[r2SCAN ΔSCF on r2SCAN+rVV10 geometries] RuAl(110) (clean surface), surface Ru atom (bonded to H, 6 Al and 4 Ru; level with the adsorbate-free surface's top heavy atom) beside intact adsorbed AlEt3, 1.00 nm⁻² coverage (remark: its lab check passed, but had no case like this): core-level Ru 3d5/2 binding-energy shift (relative to the substrate's own line) = -0.02 eV, initial-state part of the Ru 3d5/2 shift (relative to the substrate's own line) = 0.08 eV, final-state (screening) part of the Ru 3d5/2 shift (relative to the substrate's own line) = -0.10 eV